With PBEsol, we obtain for LiZnPS4 (I-4) (-4.5% biaxial strain in the (001) plane) a strain perpendicular to the (001) plane of 5.786 %.